Relaxed structures from a DFT study of interstitial H near the interface of SiO2 on GaN(1-100)

They can include metastable forms and reference structures, such as a clean host or a free molecule. Learned potentials proposed many of the starting structures, and made any amorphous part.

A periodic cell (Ga160H9N160O140Si70, charge -1), relaxed in HSE06:
539
Lattice="12.7344 10.3688 0 -12.7344 10.3688 0 -0.7418 0.9081 25.2844" pbc="T T T"
N -1.839 4.705 0.422
N -1.846 15.078 0.444
Ga -1.826 2.731 0.598
Ga 1.395 8.038 0.616
N -1.885 9.889 0.648
N -11.275 10.046 0.614
N 1.463 10.027 0.605
Ga -1.841 13.108 0.594
N 4.571 15.2 0.629
Ga 1.395 18.422 0.603
Ga 1.409 2.804 0.702
N -5.023 4.611 0.702
N 1.398 4.755 0.686
N 4.575 4.842 0.664
Ga -1.804 7.939 0.659
Ga -4.999 8.011 0.704
Ga 7.731 8.029 0.708
N 10.855 9.895 0.661
Ga 1.398 13.157 0.678
N -5.018 15.03 0.729
N 1.393 15.113 0.668
Ga -1.789 18.305 0.651
Ga -8.183 8.055 0.8
Ga 4.55 8.054 0.816
N -8.114 10.01 0.839
N 4.621 10.014 0.838
Ga 4.589 13.245 0.807
Ga -8.135 13.257 0.806
N -5.04 9.968 0.91
N 7.699 10.003 0.925
Ga -5.009 13.112 0.897
Ga 7.731 13.066 0.949
Ga -0.213 0.245 1.506
Ga -3.397 5.363 1.545
Ga -0.251 5.428 1.476
Ga -0.22 10.608 1.491
Ga -3.401 15.75 1.55
Ga -0.257 15.797 1.467
N -0.223 2.195 1.583
Ga 2.974 5.484 1.608
N -3.391 7.308 1.632
N -0.189 7.378 1.596
N -0.226 12.557 1.571
Ga 2.964 15.849 1.589
N -3.387 17.703 1.628
N -0.174 17.752 1.599
Ga -6.569 5.423 1.65
Ga 6.176 5.438 1.661
N -6.58 7.363 1.689
N 2.916 7.426 1.693
N 6.155 7.383 1.706
Ga -3.398 10.594 1.711
Ga 2.982 10.649 1.694
Ga 9.35 10.586 1.732
Ga -9.745 10.656 1.695
N -3.346 12.536 1.715
N 9.406 12.532 1.73
N -9.75 12.605 1.693
N 2.976 12.601 1.685
N 2.921 17.791 1.671
Ga -6.581 10.65 1.83
Ga 6.144 10.64 1.846
N -6.613 12.587 1.829
N 6.109 12.579 1.839
Ga -0.225 2.828 3.42
N -3.387 4.777 3.421
N -0.232 4.79 3.357
N 2.968 4.815 3.45
Ga -0.204 8.011 3.427
N -0.207 9.975 3.374
Ga -0.225 13.196 3.407
N -3.383 15.155 3.429
N -0.227 15.16 3.352
N 2.971 15.182 3.433
Ga -0.199 18.38 3.427
N -0.207 20.346 3.384
Ga -3.362 2.826 3.524
Ga 2.969 2.859 3.507
Ga -9.793 8.027 3.498
Ga -6.577 8.005 3.519
Ga -3.384 7.977 3.463
Ga 2.94 8.029 3.513
Ga 6.157 8.006 3.534
Ga 9.354 7.979 3.466
N -3.383 9.935 3.518
N 9.353 9.938 3.536
N -9.769 9.984 3.504
N 2.964 9.987 3.506
Ga -3.368 13.2 3.506
Ga 2.964 13.225 3.501
N -6.582 15.18 3.509
N 6.153 15.173 3.495
N -6.585 9.954 3.606
N 6.147 9.957 3.622
Ga -6.581 13.23 3.599
Ga 6.148 13.224 3.611
Ga -1.79 5.423 4.348
Ga 1.35 5.433 4.345
Ga -1.786 15.792 4.345
Ga 1.351 15.8 4.337
N -1.773 2.185 4.417
N 1.356 2.209 4.382
Ga -4.966 5.426 4.389
Ga 4.548 5.447 4.406
N -8.195 7.39 4.423
N -4.972 7.37 4.418
N -1.78 7.373 4.39
N 1.351 7.385 4.421
N 4.538 7.393 4.436
N 7.767 7.375 4.426
Ga -11.381 10.622 4.373
Ga -4.963 10.603 4.445
Ga -1.773 10.598 4.372
Ga 1.349 10.622 4.37
Ga 10.964 10.596 4.387
N -4.958 12.561 4.443
N -1.775 12.555 4.401
N 1.354 12.579 4.379
Ga -4.963 15.797 4.393
Ga 4.546 15.815 4.398
N -1.774 17.744 4.391
N 1.359 17.752 4.416
Ga -8.192 10.62 4.452
Ga 4.537 10.621 4.462
Ga 7.77 10.601 4.458
N -8.194 12.575 4.455
N 4.534 12.576 4.459
N 7.775 12.561 4.451
Ga -1.793 2.833 6.24
Ga 1.36 2.839 6.216
N -4.971 4.788 6.233
N -1.797 4.789 6.203
N 1.36 4.795 6.197
N 4.557 4.8 6.245
Ga -1.779 8.011 6.231
N -11.369 9.976 6.214
N -1.781 9.966 6.217
N 1.367 9.977 6.214
N 10.951 9.966 6.229
Ga -1.791 13.202 6.225
Ga 1.362 13.207 6.215
N -4.97 15.159 6.236
N -1.793 15.159 6.2
N 1.364 15.164 6.193
N 4.559 15.168 6.238
Ga -1.777 18.38 6.233
Ga 1.371 18.389 6.249
Ga -8.189 8.02 6.262
Ga -4.975 8.012 6.253
Ga 1.368 8.021 6.253
Ga 4.545 8.021 6.272
Ga 7.761 8.013 6.26
N -8.189 9.97 6.27
N -4.973 9.964 6.269
N 4.544 9.973 6.279
N 7.76 9.966 6.282
Ga -8.181 13.214 6.267
Ga -4.965 13.204 6.261
Ga 4.551 13.214 6.273
Ga 7.768 13.203 6.272
Ga 2.948 5.436 7.137
Ga -3.369 10.607 7.147
N -9.787 12.567 7.137
N 2.949 12.567 7.145
Ga -6.568 15.799 7.149
Ga -0.216 15.797 7.147
Ga 2.951 15.803 7.135
Ga 6.165 15.797 7.148
N -0.215 2.194 7.16
Ga -3.377 5.422 7.154
Ga -0.218 5.429 7.151
N -6.585 7.379 7.161
N -3.369 7.374 7.154
N -0.202 7.381 7.206
N 2.95 7.389 7.204
N 6.15 7.382 7.169
Ga -9.787 10.611 7.156
Ga -6.582 10.609 7.151
Ga -0.208 10.608 7.154
Ga 2.945 10.612 7.162
Ga 6.151 10.609 7.163
Ga 9.365 10.607 7.161
N -6.57 12.567 7.151
N -3.373 12.563 7.17
N -0.215 12.564 7.152
N 6.162 12.568 7.164
N 9.358 12.564 7.186
Ga -3.373 15.793 7.151
N -3.366 17.746 7.159
N -0.198 17.75 7.205
N 2.953 17.755 7.199
Ga -0.206 20.976 7.159
Ga -0.223 2.836 8.985
N -3.378 4.784 8.999
N -0.22 4.794 8.996
N 2.951 4.797 8.969
Ga -6.59 8.015 8.997
Ga -3.361 8.015 8.982
Ga 6.145 8.017 9.006
N -9.783 9.969 8.984
N -6.588 9.965 8.972
N -3.376 9.97 8.979
N -0.204 9.966 8.988
N 2.954 9.972 8.991
N 6.146 9.968 8.986
N 9.356 9.973 8.993
Ga -9.779 13.207 8.955
Ga -6.567 13.211 8.975
Ga -3.384 13.205 9.005
Ga -0.223 13.206 8.976
Ga 2.96 13.206 8.966
Ga 6.167 13.208 8.991
Ga 9.347 13.202 9.025
N -6.562 15.165 8.988
N -3.375 15.155 8.993
N -0.222 15.163 8.993
N 2.954 15.164 8.968
N 6.172 15.161 8.989
Ga -3.36 18.386 8.989
N -0.206 20.334 8.992
Ga -0.181 8.016 9.057
Ga 2.954 8.026 9.058
Ga -0.181 18.385 9.057
Ga 2.955 18.393 9.052
N -8.172 12.553 9.835
N -1.798 2.2 9.947
N 1.371 2.179 9.86
Ga -4.964 5.404 9.933
Ga 4.558 5.443 9.865
Ga 1.372 5.454 9.913
N -4.968 7.356 9.851
N 7.767 7.362 9.859
Ga -11.356 10.581 9.934
Ga -8.184 10.594 9.889
Ga -4.993 10.622 9.856
Ga -1.788 10.61 9.903
Ga 1.378 10.581 9.935
Ga 4.55 10.592 9.906
Ga 7.739 10.622 9.875
Ga 10.948 10.607 9.914
N 1.369 12.547 9.857
N -4.987 12.578 9.919
N -1.799 12.571 9.935
N 4.566 12.554 9.863
Ga -4.961 15.777 9.928
Ga 1.37 15.824 9.905
Ga 4.559 15.807 9.869
Ga -1.804 5.411 9.957
N -8.184 7.387 9.968
N -1.782 7.366 9.951
N 4.55 7.393 9.976
N 7.742 12.579 9.951
Ga -1.807 15.782 9.957
N -1.78 17.737 9.957
N 1.399 7.399 10.081
N 1.4 17.768 10.076
Ga 1.385 2.867 11.641
Ga -4.958 8.03 11.635
Ga 7.775 8.029 11.646
Ga -8.185 13.217 11.628
Ga 1.377 13.241 11.633
N 1.367 4.83 11.723
N 4.56 4.804 11.662
N -8.203 9.952 11.705
N -5.006 9.973 11.652
N -1.786 9.953 11.717
N 4.53 9.956 11.724
N 7.723 9.975 11.673
N 10.95 9.95 11.729
Ga 4.554 13.212 11.662
N 1.361 15.203 11.713
N 4.563 15.169 11.672
Ga -1.784 2.844 11.786
N -4.944 4.773 11.796
N -1.825 4.793 11.813
Ga -8.159 8.02 11.83
Ga -1.776 8.005 11.772
Ga 4.573 8.019 11.844
N -11.351 9.93 11.755
N 1.384 9.931 11.758
Ga -5.011 13.202 11.772
Ga -1.793 13.218 11.774
Ga 7.716 13.199 11.813
N -4.94 15.144 11.782
N -1.834 15.166 11.814
Ga -1.778 18.369 11.782
Ga 1.411 8.01 12.017
Ga 1.41 18.38 12.012
N -9.77 12.59 12.506
N 2.95 12.594 12.514
N -0.15 2.144 12.616
N -6.484 7.329 12.594
N 6.25 7.326 12.602
N -3.415 7.417 12.643
Ga -6.597 10.54 12.628
Ga -3.411 10.583 12.58
Ga 9.326 10.577 12.593
N -6.643 12.501 12.628
N -3.4 12.514 12.62
N -0.161 12.52 12.604
N 9.341 12.512 12.64
Ga -6.585 15.738 12.632
Ga 6.148 15.742 12.646
Ga 2.985 15.78 12.647
Ga 2.992 5.401 12.659
Ga 6.133 10.539 12.662
Ga -9.767 10.611 12.7
Ga -0.205 10.55 12.686
Ga 2.96 10.612 12.716
N 6.092 12.504 12.718
Ga -0.213 15.738 12.748
N -3.416 17.783 12.654
Ga -0.199 20.91 12.699
Ga -3.392 5.437 12.819
Ga -0.208 5.367 12.756
Ga -3.403 15.797 12.838
N -0.243 7.323 12.909
N -0.241 17.691 12.914
N 3.1 7.362 13.101
N 3.102 17.739 13.085
H -3.397 12.786 13.603
H 9.367 12.782 13.623
O -6.727 14.748 14.143
O 2.887 14.813 14.144
Si 0.07 2.757 14.249
O 2.944 4.423 14.153
Si -6.365 7.969 14.236
Si 6.366 7.954 14.249
Si -3.523 8.181 14.244
O -6.643 9.537 14.154
O 6.086 9.523 14.178
O -3.577 9.772 14.172
O 9.16 9.769 14.188
H -9.844 10.278 14.182
H 2.889 10.275 14.198
Si 0.037 13.132 14.237
Si -9.787 13.207 14.158
Si -6.919 13.17 14.241
Si 2.893 13.23 14.154
O -0.185 14.711 14.247
O 5.99 14.77 14.173
O -0.153 4.337 14.254
O -0.239 9.619 14.257
Si 5.754 13.202 14.322
Si -3.523 18.545 14.257
O -0.227 19.975 14.271
Si -0.593 8.085 14.511
Si -0.588 18.44 14.526
O -3.292 5.039 14.6
O -3.356 15.393 14.622
O 1.546 2.295 14.773
O -8.388 12.68 14.773
O 1.507 12.673 14.775
O 4.27 12.72 14.809
O -7.528 7.081 14.923
O 5.206 7.056 14.928
Si 3.631 7.468 14.886
O -4.912 7.607 14.876
O 7.822 7.602 14.887
O -2.137 7.755 14.928
Si 3.632 17.861 14.865
O -2.135 18.117 14.937
O -1.071 1.931 15.039
O -1.087 12.297 15.028
O -5.853 12.466 15.195
O 6.661 12.516 15.432
O -9.047 8.923 15.657
O 3.704 8.898 15.687
O 2.827 6.441 15.829
O 0.151 7.415 15.763
O 2.837 16.828 15.808
O 0.145 17.755 15.779
Si -3.386 4.709 16.172
Si -3.445 15.041 16.198
O 7.903 14.472 16.524
Si -1.382 2.283 16.582
O -2.337 3.554 16.589
Si -1.409 12.629 16.573
O -2.368 13.895 16.571
O -4.892 14.439 16.566
Si -5.566 12.995 16.703
Si 7.242 13.054 16.834
O 8.182 11.81 17.175
O 0.024 2.651 17.257
O -3.164 5.875 17.266
Si 3.917 9.121 17.299
Si -8.862 9.172 17.269
O -2.076 11.356 17.285
O -4.631 11.848 17.289
O -0.014 12.972 17.291
O -3.194 16.188 17.304
Si 0.078 7.591 17.385
O 10.721 11.395 17.363
Si 2.791 16.783 17.44
Si 0.067 17.902 17.407
Si 2.76 6.391 17.464
O 0.411 9.151 17.635
O -10.01 10.262 17.611
O -6.896 13.099 17.575
O 2.818 10.246 17.68
O 0.333 19.477 17.664
O 1.218 6.576 17.917
O -9.105 7.707 17.93
O 1.255 16.924 17.919
O 3.635 7.663 17.95
O 5.304 9.581 18.017
O -7.486 9.66 17.977
O 3.358 5.072 18.148
O 6.25 13.331 18.061
O 3.456 15.469 18.096
O -1.289 7.303 18.168
Si 9.332 11.416 18.192
Si -3.399 11.478 18.211
O -1.268 17.533 18.204
Si -11.322 9.949 18.507
Si 1.488 9.922 18.542
Si -2.656 6.574 18.626
Si -2.65 16.829 18.683
Si 0.403 2.465 18.814
O 9.056 9.985 18.8
Si 0.49 12.806 18.813
O -3.658 10.061 18.856
O 1.73 13.768 18.977
O 1.575 3.461 19.114
O -3.834 7.553 19.134
O -11.944 11.298 19.097
O 0.887 11.28 19.127
Si -7.074 13.036 19.195
O -3.788 17.854 19.189
O -3.175 12.646 19.301
O 9.379 12.572 19.324
Si 3.109 14.454 19.319
Si 3.023 4.047 19.37
O -8.669 13.208 19.419
Si 5.77 12.948 19.548
O 4.207 13.308 19.541
Si 5.636 9.843 19.611
Si -7.107 9.985 19.552
O -0.836 2.91 19.725
O 1.907 8.898 19.697
O -6.69 11.527 19.682
O 1.889 19.343 19.679
O 6.028 11.393 19.815
O -0.648 13.271 19.83
O -2.321 5.651 19.938
Si -4.198 8.945 19.858
Si 8.565 8.883 19.861
O -6.213 14.153 19.901
O -5.811 9.099 20.031
O -2.33 15.914 19.994
O 6.955 9.001 20.066
Si -2.18 2.394 20.423
Si -2.033 12.736 20.445
O 4.319 9.59 20.534
O -8.421 9.727 20.495
O 6.526 13.742 20.746
O 2.964 15.234 20.72
O 2.929 4.756 20.808
Si 2.985 8.709 20.88
Si -9.759 8.871 20.852
O -1.791 11.224 20.926
O 3.548 7.23 21.032
O 10.859 11.304 21.004
O 3.494 17.744 21.021
O -4.579 5.382 21.17
O -3.324 9.088 21.236
O 9.431 9.104 21.229
O -4.573 15.434 21.231
O 5.437 16.065 21.2
Si -2.982 5.112 21.322
Si -2.999 15.342 21.384
O -7.325 15.775 21.422
O -2.677 3.525 21.454
O -2.498 13.8 21.548
Si 6.711 15.129 21.548
Si 3.86 16.289 21.522
Si 3.881 5.769 21.612
Si -6.04 14.7 21.556
O -0.682 8.947 21.805
Si -2.016 9.89 21.797
O -0.66 19.392 21.777
Si -2.023 20.287 21.813
H -6.198 13.301 22.022
O -10.66 9.246 22.129
O 2.066 9.085 22.15
O -2.39 5.767 22.716
Si 0.592 9.251 22.798
O -2.447 16.095 22.763
Si 0.599 19.707 22.786
O 0.335 10.841 23.116
O -12.434 10.914 23.128
O 3.468 16.145 23.101
O 3.4 5.761 23.183
O 6.725 15.038 23.17
O -2.205 10.441 23.299
O 10.521 10.403 23.338
O -5.853 15.123 23.279
O -4.526 11.021 23.843
O 8.215 11.05 23.848
O -7.322 11.041 23.906
O 5.431 11.077 23.904
O 2.637 11.25 23.853
O -10.116 11.265 23.871
O -4.463 6.605 23.961
Si -2.857 6.467 24.11
O -7.111 6.793 24.114
Si -2.865 16.857 24.128
O -4.451 17.176 24.088
O 0.597 18.84 24.143
O 5.606 6.859 24.162
O 0.547 8.411 24.172
Si -5.831 5.847 24.253
Si -2.996 11.403 24.286
Si 9.749 11.402 24.303
Si 1.1 11.638 24.261
Si -11.644 11.678 24.278
Si -5.803 16.317 24.258
O -2.638 2.596 24.374
O 0.784 2.869 24.384
Si 4.025 6.617 24.386
O -2.299 7.925 24.381
O -2.653 12.961 24.383
O 0.789 13.2 24.368
Si 4.033 16.975 24.359
O -2.184 18.269 24.403
O -9.25 8.087 24.523
H -5.707 8.703 24.477
H 6.961 8.807 24.474
Si -5.885 11.519 24.546
Si -8.707 11.669 24.511
Si 4.032 11.668 24.513
O 3.442 8.09 24.554
Si 6.861 11.539 24.563
O -8.669 13.258 24.559
O 4.07 13.261 24.552
O -5.817 13.079 24.679
O 6.947 13.112 24.672
H 0.696 5.996 25.005
H 0.679 16.359 24.988
